DFT results

K2CaUS4 (space group No. 10) by r2SCAN+rVV10 → hole mass (along b) 0.70 m_e, hole mass (at 18° from [101]) 32 m_e
Cu2NiV3(PO4)6 (space group No. 1) by r2SCAN+U → hole mass (at 3° from [111]) 26 m_e
C8H16Cu4I4S4 (space group No. 85) by r2SCAN+rVV10 → hole mass (in the ab plane) 6.8 m_e, hole mass (along c) 1.3 m_e
Tl2InPu3O12 (space group No. 5) by r²SCAN → hole mass (along b) 4.3 m_e, hole mass (at 25° from the normal to the ab plane) 5.2 m_e, hole mass (at 4° from [10−1]) 22 m_e
Eu(OH)I (space group No. 12) by r²SCAN → hole mass (along b) 48 m_e
Ba4SmRu3O12 (space group No. 8) by r²SCAN → hole mass (along b) 4.5 m_e
C5H12N2O3 (space group P2/c) by r2SCAN+rVV10 → hole mass (along b) 1.9 m_e, hole mass (at 19° from a) 8.5 m_e, hole mass (at 19° from the normal to the ab plane) 33 m_e
Li3Ti3VO8 (space group C2/m) by r2SCAN+U → hole mass (at 6° from a) 2.1 m_e, hole mass (along b) 4.6 m_e, hole mass (at 6° from the normal to the ab plane) 7.1 m_e
C6H6OS4 (space group No. 9) by r2SCAN+rVV10 → hole mass (along b) 1.5 m_e, hole mass (along c) 5.5 m_e
Ba3SrY2Sb2O12 (space group No. 146) by r²SCAN → hole mass (in the ab plane) 2.6 m_e, hole mass (along c) 2.6 m_e
Mn2PS6 (space group No. 162) by r2SCAN+rVV10 → hole mass (in the ab plane) 0.80 m_e, hole mass (along c) 17 m_e
Pb2PaVO6 (space group No. 14) by r²SCAN → hole mass (along b) 11 m_e, hole mass (at 2° from a) 13 m_e, hole mass (at 2° from the normal to the ab plane) 37 m_e